Within a calculation of effective masses (r2SCAN on HSE06's structure, without spin-orbit coupling), double perovskite Pb₂MgTeO₆ [R-3] is found to have an averaged hole mass from the r2SCAN meta-GGA of 1.42 m_0, an electron DOS mass of 0.62 m_0, a m*e along the lightest axis of 0.55 m_0, a m*e along the heaviest axis of 0.68 m_0, an energy separation to the next conduction band at the CBM of 3.78 eV and a hole DOS mass of 4.59 m_0.

trigonal Ba₃ZrSb₂O₉ [P3m1] was studied in DFT-r2SCAN, where its formation energy per atom equals -2.66 eV per atom.

Within DFT-r2SCAN, tetragonal ThGeS [I4/mmm] is found to have a flat-surface solar absorptance of 52 %, a visible light transmittance of a film 200 nm thick of 0.0 % and a middle principal plasma frequency normalised by the highest of 1.

tetragonal Tc₂ZnSi₂ [I4/mmm] was studied in DFT-PBEsol, where its magnetic moment per atom equals 0.00 μB per atom.

rhombohedral Lu₂CBr₂ [R-3m] was studied in r2SCAN+rVV10, where its density equals 7.90 g cm⁻³, its ΔE vs. competing phases equals -76 meV/atom and its cohesive energy Ec equals 5.52 eV per atom.

Within DFT-r2SCAN, hexagonal LuCuAl [P-62m] is found to have a r2SCAN plasma frequency of 4.46 eV, a r2SCAN square-wire resistivity ρ (w = 8 nm, T = 300 K) of 26.4 uOhm cm, a ρph(77 K) from Ziman's formula with r2SCAN of 3.71 uOhm cm, a phonon-limited temperature coefficient of resistivity α (300 K) of 0.36 % per K, a τ_Drude (300 K, r2SCAN) of 11.1 fs and a ratio of the largest to the smallest principal resistivity calculated with r2SCAN of 1.34.

tetragonal BaFeO₂F [P4/mmm] was studied in DFT-r2SCAN, where its electron DOS mass equals 24.53 m_0, its m*e along the lightest axis equals 9.05 m_0, its m*e along the heaviest axis equals 33.31 m_0, its energy separation to the next conduction band at the CBM equals 0.11 eV, its hole DOS mass equals 4.24 m_0 and its hole effective mass in the lightest direction equals 0.43 m_0.

Tl2TiO3 [Pnma] was studied in DFT-r2SCAN, where its calculated band gap Eg equals 2.32 eV.

Within a relaxation time of 10 fs in r2SCAN with spin-orbit coupling, orthorhombic RbAuTe [Pmma] (temperature: 600, doping: 20) is found to have a power factor S²σ at optimal electron doping at 600 K for a relaxation time of 10 fs of 10.9 μW/(cm K²) and a (S²σ)_max for hole doping (CRTA, τ = 10 fs, T = 600 K) of 30.2 μW/(cm K²).

hexagonal Th₃Be₂Ge₃H [P-62m] was studied in DFT-r2SCAN, where its formation energy per atom equals -0.71 eV per atom.

orthorhombic lithium metaphosphate [Pna2₁] was studied in r2SCAN+rVV10, where its magnetic moment per atom equals 0.00 μB per atom.

Within DFT-r2SCAN, hexagonal ScPd₂Be₃ [P6/mmm] (remark: the magnetic order is undecided) is found to have a magnetic moment per atom of 0.06 μB per atom.

Within DFT-PBEsol, orthorhombic MgRuB [Fddd] is found to have a fully quasi-harmonic average linear thermal expansivity at 300 K using the PBEsol functional of 6.6 ppm/K and a PBEsol percentage of the other modes' thermal expansion cancelled at 300 K by phonons that stiffen on expansion of 0.0 %.

cubic Ca₃Y₂Ti₃O₁₂ [Ia-3d] (temperature: 300) was studied in Boltzmann equation in r2SCAN, where its directionally averaged lattice contribution to the thermal conductivity at 300 K (DFT, r2SCAN) equals 2.19 W/(m K), its smallest eigenvalue of the κL tensor at 300 K (r2SCAN-BTE) equals 2.19 W/(m K), its lattice thermal conductivity anisotropy ratio κ_max/κ_min at 300 K (BTE, r2SCAN) equals 1.00, its mean fractional phonon linewidth at T = 300 K from r²SCAN Boltzmann transport calculations equals 2.9 % and its r2SCAN BTE coherent share of κ_lat at 300 K equals 40 %.

Within r2SCAN+rVV10, monoclinic GeWO₄ [P2/c] is found to have a magnetic moment per atom of 0.00 μB per atom.

monoclinic GeOF₂ [Cc] was studied in rev-vdW-DF2, where its magnetic moment per atom equals 0.00 μB per atom.

Within DFT-r2SCAN, BaNbVO6 [Pc] is found to have a dh of 18.7 pC/N, a maximum shear-mode piezoelectric charge coefficient of 45.0 pC/N and a highest piezoelectric coupling k² for thickness-shear vibration of 19.3 %.

Within DFT-PBEsol, tetragonal Ca₂BiH₂ [I4/mmm] is found to have a magnetic moment per atom of 0.00 μB per atom.

Tl3MoH5TeO9 [P1] was studied in DFT-HSE06, where its calculated direct band gap equals 4.23 eV and its calculated band gap with SOC equals 3.82 eV.

hexagonal PbNbSe₂ [P-6m2] was studied in r2SCAN+rVV10, where its formation energy per atom equals -0.84 eV per atom.

Within vdW-DF-cx, rhombohedral TmOCl [R-3m] is found to have a cell volume per atom of 18.5 Å³/atom.

rhombohedral Ra₃Pt₂ [R-3m] was studied in DFT-r2SCAN, where its formation energy per atom equals -0.66 eV per atom.

hexagonal osmium monoboride was studied in r2SCAN+rVV10, where its formation energy per atom equals -0.26 eV per atom.

Within DFT-r2SCAN, cubic TiOsIrGa [F-43m] is found to have a formation energy per atom of -0.73 eV per atom.